[DFT (LDA)] Mg3VRh4 (P4/mmm): net moment = 0.00 μB per atom
[DFT-PBEsol] tetragonal TaYGe (I4/mmm, #139), Ta-site Hf, 1/10 substitution: density of states within about 0.4 eV of the Fermi level = 0.882 states/eV per atom